Within RPBE//rev-vdW-DF2, Rh(111): cyclo[C(CH2)CHCHCHCH]* → cyclo[C(CH)CHCHCHCH]* + H* is found to have an activation barrier relative to the adsorbed reactant of 1.08 eV and an apparent activation energy relative to the gas-phase reactant of -0.84 eV.
CH3CH2C(O)CCHC* dissociation to CH3CHC(O)CCHC* + H* at the (110) surface of molybdenum was studied in optB88-vdW//rev-vdW-DF2 (remark: the same calculation in rev-vdW-DF2 missed its lab check), where its activation barrier relative to the adsorbed reactant equals 0.72 eV.
CH3NH2* dissociation to CH2NH2* + H* at the (10-15) surface of ruthenium was studied in rev-vdW-DF2 (remark: this method missed its lab check), where its activation barrier relative to the adsorbed reactant equals 0.47 eV and its apparent activation energy relative to the gas-phase reactant equals -1.09 eV.
Ta(CH3O)3(NH2)_ads → Ta(CH3OH)(CH3O)2(NH)_ads on TaN(10-11) (ε phase, N surface termination) was studied in RPBE//rev-vdW-DF2, where its activation barrier relative to the adsorbed reactant equals 1.20 eV.
Within RPBE//rev-vdW-DF2, the decomposition of chemisorbed or physisorbed AlFI2 to surface-bound AlFI and I on Al/Co-terminated CoAl(110) (remark: an adsorbate has partly split) is found to have an activation barrier relative to the adsorbed reactant of 0.14 eV.
the decomposition of chemisorbed or physisorbed CH3N(C)CH2CH2NCH3 to surface-bound CH3N(C)CH2CH2NCH2 and H on Al/Ni-terminated NiAl(110) was studied in optB88-vdW//rev-vdW-DF2 (remark: the same calculation in rev-vdW-DF2 missed its lab check), where its activation barrier relative to the adsorbed reactant equals 0.95 eV.
the elementary step *Al(CH3CH(CH3)O)Cl → *Al(CH3CH(CH3)O) + *Cl on the Al termination of γ-TiAl(110) was studied in RPBE//rev-vdW-DF2, where its activation barrier relative to the adsorbed reactant equals 0.67 eV.
the reaction SiH2Cl2* → SiHCl2* + H* on Ru/Si-terminated CsCl-type RuSi(110) was studied in RPBE//rev-vdW-DF2 (remark: it probably has a faster way to split), where its activation barrier relative to the adsorbed reactant equals 0.33 eV and its apparent activation energy relative to the gas-phase reactant equals -0.46 eV.